Computed values

Calculations on the gas-phase reaction Al(C2H5)F2 → AlHF2 + C2H4 with optB88-vdW//PBE0-D3(BJ) (remark: the same calculation in ωB97M-V missed its lab check) yield a heat of reaction, ΔH, at 298 K of 115.6 kJ/mol.
Calculations on a Cl atom (bonded to Mo, and to Si of the surface; one of 2 alike) of intact adsorbed MoCl5 on bare NiSi(010), in the setting Pnma, whose b is the shortest axis (coverage 0.89 per nm²) with PBEsol ΔSCF on r²SCAN+rVV10 geometries (remark: not checked against measurements; the thin slab distorts; the surface is metastable, as it has a lower form; partly dissociated, with a bond stretched by over 18%; at best metastable, as a reacted form is lower) yield a BE(Cl 2p3/2) + Φ(adsorbate-free surface) − BE(Cl 2p3/2, Cl bonded to H in HCl gas) of -3.59 eV.
With ωB97M-V/C-PCM//B3LYP-D4, we obtain for the aqueous cleavage of the Si-H bond of Si(OH)-H on an edge of a ten-atom cage cut from silicon and capped with H, as on a (100) face (a cluster model of silicon) by water (3 further explicit waters, in pure water, associative path) (remark: this method missed its lab check; the change with temperature is unreliable) a log10 of the Eyring rate constant per bond (s⁻¹) in pure water at 80 °C of -6.6 and a log10 of the Eyring rate constant per bond (s⁻¹) in pure water at 160 °C of -4.7.
Calculations on substitutional Ta at the Al site of the Σ5 (310)[001] symmetric tilt grain boundary in CsCl-type NiAl (A = 0.78 nm² per solute) with RPBE (remark: not checked against measurements) yield an E_seg at the most stable segregation site, relative to a substitutional site in bulk NiAl (negative if bound) of -0.40 eV.
Calculations on the band of the antisymmetric W-F stretch of F bonded to W (one mode per cell) at the reacting site after the step O-H* + WF6 → O-WF5* + HF on hydroxylated monoclinic HfO2(-111), with 2.3 terminal OH and 2.3 bridging OH per nm² (1.3 nm² cell) with r²SCAN+rVV10 (remark: such values missed their lab check in r2SCAN+rVV10; the product may have lower forms) yield a harmonic normal-mode frequency of 654 cm^-1 and a harmonic wavenumber after deuteration (H → D) of 653 cm^-1.
Calculations on S substituting for Al at the coincidence interface of NiAl(110) with bcc Ta(110) (one solute atom per 0.70 nm², with Ta strained 0.1% and 0.1% to fit a 2:3 surface-cell match at 0° rotation) with RPBE (remark: the same calculation in r2SCAN missed its lab check; an idealized interface, with no sites tried inside the Ta; the conductor would break within itself first) yield a Rice-Wang embrittlement energy per solute atom, signed negative for embrittlers and positive for cohesion enhancers, solute ending up on the NiAl fracture surface of -0.60 eV.
With RPBE//rev-vdW-DF2, we obtain for the dissociation of adsorbed HCN into adsorbed CH and adsorbed N on the N/Ti-terminated (100) surface of TiN (remark: not checked against measurements) a reaction energy with each species adsorbed separately of 1.94 eV.
Calculations on a free-standing Hf0.5Zr0.5O2 slab (parent phase: monoclinic P21/c, orientation: (-111), cation layers: 6) (Hf and Zr in alternate planes, bare, doped with 1 Ge for Hf per 44 Å² cell, dopants in the outermost cation layer) with one-shot HSE06 on r²SCAN+rVV10 orbitals and geometries (remark: the same calculation in r2SCAN+rVV10 missed its lab check) yield a segregation energy from the film's middle (negative if favorable) of -0.481 eV per Ge.
With rev-vdW-DF2//r²SCAN+rVV10, we obtain for the reaction C3H7Si* → C3H7* + Si* at a full inhibitor layer of trichloro(propyl)silane (bound by Si(nPr)Cl3 → SiC3H7* + 3 Cl*; 1.3 per nm²) on bare (110) face of tungsten (1.48 nm² of surface per supercell) (remark: r2SCAN+rVV10 missed its lab check on layers' densities and losses) an activation energy barrier of 1.50 eV.
With r²SCAN+rVV10, we obtain for Al,Sc-codoped m-Hf0.5Zr0.5O2 (P21/c), 6.25% Al and 6.25% Sc per cation site, compensating V_O on 3.12% of O sites (σ = 0, single SQS configuration, Hf14Zr14Al2Sc2O62) (remark: not checked against measurements) a B_VRH of 173 GPa and a shear modulus G (VRH) of 92 GPa.
With a mean-field microkinetic model on RPBE//rev-vdW-DF2 (worse than guessing on published processes), we obtain for three-reactant thermal ALD of molybdenum on the Mo(110) facet, with a Mo(C6H6)2 dose, then an O2 dose, then a CH3OH dose (doses: 10 Pa for 2 s then 100 Pa for 10 s then 100 Pa for 10 s, with 5 s purges) (remark: this model missed its lab check; the model has no sink for the precursor's carbon, so any that stays limits growth; no sign that the precursor is stable; saturation is unsure, as dense layers rebuild the surface; the window has gaps; near this end, growth that counts as self-limited may still rise with the dose) a high-temperature end of the ALD window for a scan from 50 to 400 °C of 250 °C.
Calculations on an O atom (bonded to 1 In, 2 Ga and 1 Zn; to 1 In and 2 Ga without the defect; 2.71 Å from the defect) at an O vacancy holding one H (charge -1; as H on metal; the missing O was bonded to 2 In and 2 Zn; nearest metals Zn at 1.6 Å, Zn at 2.2 Å, In at 2.3 Å, In at 2.6 Å and Zn at 3.1 Å) in amorphous InGaZnO4 with r2SCAN meta-GGA (remark: not checked against measurements; a learned potential made the glass; it may ionize in a larger cell; metals trap two of the electrons, and in HSE06 such forms are almost never as stable as charge +1; includes a lasting rearrangement of the glass; without the cell's charged background, about 0.2 eV higher per unit of positive charge; with the core hole its sign may differ) yield an initial-state O 1s core-level binding energy shift relative to the O average in the defect-free film of 0.21 eV and an O 1s binding energy shift in the initial-state approximation, relative to the same atom without the defect of 0.47 eV.
With ωB97M-V//ωB97X-D3(BJ), we obtain for the breakup of free W(CO)4(N2)⁺ into the CO⁺ fragment ion and its neutral partner W(CO)3(N2) (remark: not checked against measurements; far from the other functionals) an E_diss at 0 K of 8.32 eV.
With HSE06 hybrid DFT, we obtain for a N-for-O substitution in α-quartz silica [#154] (ground-state structure at each charge state q) (remark: the supercell may bias an open shell's anisotropy; not checked against measurements) a (+1/0) charge transition level above the VBM at -1.5% hydrostatic volume change of 1.338 eV, a (+1/0) charge transition level above the VBM at +1.5% hydrostatic volume change of 1.344 eV, an ε(+1/0) − E_VBM at -2% biaxial (001) strain of 1.352 eV, an ε(+1/0) − E_VBM at +2% biaxial (001) strain of 1.323 eV, a defect level E(+1/0) − Ev in the most stable orientation, uniaxially stressed along [100] to -1% strain of 1.343 eV and a defect level E(+1/0) − Ev in the most stable orientation, uniaxially stressed along [100] to +1% strain of 1.333 eV.
Calculations on the neutral complex [Cu(C3H6NO2)(H2O)] in water (T-shaped, singlet, ligand bound by 1 amine N and 1 carboxyl O; ligand, in any protonation state: β-alaninate) with ωB97M-V/SMD//B3LYP-D4 with no outer waters yield a highest occupied orbital eigenvalue εH of -8.284 eV, a lowest unoccupied MO energy (orbital may be spatially diffuse) of 0.659 eV, a continuum solvation energy of -154.6 kJ/mol and a total dipole μ_tot of 14.30 D.
Calculations on one He atom in hydrogenated amorphous silicon carbonitride (SiCN:H) with 21% H (modelled as Si46N32C26H28) with transition-state theory on PBE0-D3(BJ) on r²SCAN+rVV10 geometries (remark: not checked against measurements; the glass is a bond-switching model; uncertain by an order of magnitude or more; a real film may be far more permeable) yield a 5-cell median of log₁₀ permeability at 25 °C in the dilute limit, with permeability in mol·m/(m²·s·Pa) of -23.4, a 5-cell median of log₁₀ permeability at 200 °C in the dilute limit, with permeability in mol·m/(m²·s·Pa) of -19.6 and a 5-cell median of log₁₀ permeability at 400 °C in the dilute limit, with permeability in mol·m/(m²·s·Pa) of -17.8.